Calculated properties

- monoclinic MnBPb in P2₁/m, No. 11: r²SCAN+rVV10 net spin moment 1.24 μB/atom
- cubic TaRhCoZn in F4̄3m, No. 216, +3.6% biaxial strain in the (110) plane, other dimensions held: DFT (PBEsol) net spin moment 0.21 μB/atom
- FeRh4AuGa2 in P4/mmm, -3% biaxial strain in the (001) plane: DFT-LDA net spin moment 0.46 μB/atom
- rhombohedral NiAg₂Cu₄ in R3m, No. 160, at 15 GPa: DFT (PBEsol) net spin moment 0.00 μB/atom
- rhombohedral Mn₂Co₄AlSn in R3̄m, No. 166: HSE06 hybrid DFT net spin moment 1.83 μB/atom
- Y2MnS4 in Fd-3m, +1% uniaxial strain along [001]: rSCAN net spin moment 0.71 μB/atom
- monoclinic Fe₅Pt₂ in C2/m, No. 12, on the lattice of Fe5Co2: TM net spin moment 1.74 μB/atom
- monoclinic MnAu₃Ga in P2₁/m, No. 11: DFT (PBEsol) net spin moment 0.81 μB/atom